DFT results

The reaction Y-O + H2 → Y-H + H-O of one molecule with one Y-O bond in amorphous Y2O3 (at one 2.28 Å bond picked for a low product, with the attacked Y bonded to 6 O, and the leaving O to 4 Y at angles of 89°, 100° and 134° to the bond, in the product) was studied in r²SCAN+rVV10 (remark: a learned potential made the glass; other bonds change too; the attacked bond doesn't fully break), where its leaving-group distance d(Y–O_lg) at the attacked Y equals 2.39 Å, its internuclear distance r between the target yttrium and the molecule's hydrogen atom that attacks it equals 2.41 Å, its distance d(H–H) between the molecule's attacking atom and the atom being transferred equals 2.61 Å and its r(leaving O···transferred H) equals 0.99 Å.